| formula | symmetry | case | theory | remark | semilocal electron affinity [eV] | semilocal ionisation energy [eV] |
|---|---|---|---|---|---|---|
| SmTaO₄ (samarium tantalate) | C2/c, monoclinic | (010) surface plane | DFT-r2SCAN | 4f levels left out | 2.99 | 7.59 |
| ordered ZnSe₀.₇₅S₀.₂₅ | R3m, rhombohedral | (101̄16) surface plane | r2SCAN+rVV10 | - | 4.02 | 5.94 |
| Rb2HfSi3O9 | P63/m | (10-10) surface | r2SCAN+rVV10 | - | 1.18 | 6.79 |
| LiScGeO₄ | Pnma, orthorhombic | (010) surface plane | r2SCAN+rVV10 | about 0.7 eV less on a face of like energy | 2.52 | 7.27 |
| CaSc₂O₄ (calcium scandate) | Pnma, orthorhombic | (001) surface plane | DFT-r2SCAN | - | 2.09 | 6.12 |
| monoclinic silver orthovanadate | - | (111̄) surface plane | DFT-r2SCAN | about 0.6 eV less on a face of like energy | 4.57 | 5.98 |
| PrBi₂O₄Cl | P4/mmm, tetragonal | (001) surface plane | r2SCAN+rVV10 | 4f levels left out | 5.42 | 7.02 |
| LaY3Sc4O12 | Pm | (12-1) surface | DFT-r2SCAN | - | 1.69 | 6.57 |
| Zn₂Si₂As₃P | C2, monoclinic | (111̄) surface plane | r2SCAN+rVV10 | about 0.3 eV less on a face of like energy | 3.94 | 5.30 |
| ordered Mg₀.₂Hg₀.₈Te | I4̄m2, tetragonal | (001) surface plane | r2SCAN+rVV10 | - | 4.69 | 4.89 |
| double perovskite Ba₂LuSbO₆ | - | (100) surface plane | r2SCAN+rVV10 | from the mean of two faces 1.5 eV apart | 0.67 | 5.10 |
| CdAu₂SiSe₂S₂ | C2, monoclinic | (201) surface plane | r2SCAN+rVV10 | from the mean of two faces 0.4 eV apart | 4.13 | 6.28 |
| magnesium gallium tin nitride MgGa₂SnN₄ | I4̄2m, tetragonal | (110) surface plane | r2SCAN+rVV10 | from the mean of two faces 1.2 eV apart | 4.18 | 5.83 |
| NaLiGa2Si4O12 | C2 | (100) surface | r2SCAN+rVV10 | a learned potential puts a cut that couldn't be used 0.23 J/m² lower | 2.61 | 7.98 |
| SrGeO3 | P21/c | (100) surface | DFT-r2SCAN | - | 3.18 | 7.20 |
| ZnRe2O8 | P-3m1 | (0001) surface | r2SCAN+rVV10 | - | 4.86 | 9.22 |
| yttrium hafnium sulfide Y₂HfS₅ | Pnma, orthorhombic | (001) surface plane | r2SCAN+rVV10 | - | 4.89 | 6.40 |
| TlBiTe₂ (thallium bismuth telluride) | R3̄m, rhombohedral | (0001) surface plane | r2SCAN+rVV10 | - | 3.46 | 3.89 |
| magnesium cadmium telluride Mg₂CdTe₃ | Cc, monoclinic | (010) surface plane | r2SCAN+rVV10 | - | 3.41 | 5.96 |
| SrZrO3 | Cmcm | (001) surface | r2SCAN+rVV10 | from the mean of two faces 1.5 eV apart; about 1.3 eV more on a face of like energy; the crystal distorts in a learned potential | 1.02 | 5.13 |